Sb₂CrO₂S₃ in I4/mmm was studied in SevenNet-0 (machine-learned potential), where its elastic stiffness constant C44 equals 19.04 GPa, its ν (Hill average) equals 0.296, its longitudinal acoustic velocity (polycrystalline average) equals 4.572 km/s, its S-wave velocity of the polycrystalline material equals 2.461 km/s and its Debye temperature from elastic wave velocities equals 322.6 K.

Within PET-MAD-S 1.6 (machine-learned potential), AgCuZnSiTe₄ in I-4 is found to have an elastic stiffness constant C44 of 27.83 GPa, a ν (Hill average) of 0.325, a longitudinal acoustic velocity (polycrystalline average) of 3.657 km/s, a S-wave velocity of the polycrystalline material of 1.861 km/s and a Debye temperature from elastic wave velocities of 203.8 K.

Li₇O₂I₃ in I4/mmm was studied in MACE-MPA-0 (machine-learned potential), where its elastic stiffness constant C44 equals 3.24 GPa, its ν (Hill average) equals 0.194, its longitudinal acoustic velocity (polycrystalline average) equals 2.580 km/s, its S-wave velocity of the polycrystalline material equals 1.590 km/s and its Debye temperature from elastic wave velocities equals 195.9 K.

Sb₂S₂Te in R-3m was studied in PET-OMAD-S+D3(BJ) (machine-learned potential), where its elastic stiffness constant C44 equals 36.06 GPa and its ν (Hill average) equals 0.290.

ScRuCo2C in P4/mmm was studied in hybrid DFT (HSE06) (remark: doubtful), where its elastic stiffness constant C44 equals 81.74 GPa, its ν (Hill average) equals 0.281, its longitudinal acoustic velocity (polycrystalline average) equals 6.238 km/s, its S-wave velocity of the polycrystalline material equals 3.446 km/s and its Debye temperature from elastic wave velocities equals 497.6 K.

Within SevenNet-l3i5 (machine-learned potential), TiTaMoRu in P4mm is found to have an elastic stiffness constant C44 of 61.43 GPa, a ν (Hill average) of 0.389, a longitudinal acoustic velocity (polycrystalline average) of 5.216 km/s, a S-wave velocity of the polycrystalline material of 2.226 km/s and a Debye temperature from elastic wave velocities of 298.8 K.

Within PET-OMat-S (machine-learned potential), Ir₄Ga₃Zn in P4/mmm is found to have an elastic stiffness constant C44 of 80.41 GPa, a ν (Hill average) of 0.322, a longitudinal acoustic velocity (polycrystalline average) of 4.602 km/s, a S-wave velocity of the polycrystalline material of 2.359 km/s and a Debye temperature from elastic wave velocities of 325.1 K.

TiAu₄Al₃ in P4/mmm was studied in PET-OMat-S (machine-learned potential), where its elastic stiffness constant C44 equals 35.01 GPa, its ν (Hill average) equals 0.411, its longitudinal acoustic velocity (polycrystalline average) equals 3.665 km/s, its S-wave velocity of the polycrystalline material equals 1.427 km/s and its Debye temperature from elastic wave velocities equals 188.6 K.

Na₂InGaS₄ in I-4 was studied in MACE-MPA-0 (machine-learned potential), where its elastic stiffness constant C44 equals 20.62 GPa, its ν (Hill average) equals 0.336, its longitudinal acoustic velocity (polycrystalline average) equals 4.115 km/s, its S-wave velocity of the polycrystalline material equals 2.047 km/s and its Debye temperature from elastic wave velocities equals 232.4 K.

La₂AgCu in Fm-3m was studied in hybrid DFT (HSE06), where its elastic stiffness constant C44 equals 21.54 GPa, its ν (Hill average) equals 0.330, its longitudinal acoustic velocity (polycrystalline average) equals 3.328 km/s, its S-wave velocity of the polycrystalline material equals 1.678 km/s and its Debye temperature from elastic wave velocities equals 187.1 K.

Within Stillinger-Weber (force field), Cd₃Zn₃S₄Se₂ in P3m1 is found to have an elastic stiffness constant C44 of 32.18 GPa, a ν (Hill average) of 0.276, a longitudinal acoustic velocity (polycrystalline average) of 4.929 km/s, a S-wave velocity of the polycrystalline material of 2.743 km/s and a Debye temperature from elastic wave velocities of 318.7 K.

ScInS₂ in R3m was studied in PET-OMat-S (machine-learned potential), where its elastic stiffness constant C44 equals 17.96 GPa, its ν (Hill average) equals 0.277, its longitudinal acoustic velocity (polycrystalline average) equals 4.461 km/s, its S-wave velocity of the polycrystalline material equals 2.479 km/s and its Debye temperature from elastic wave velocities equals 289.4 K.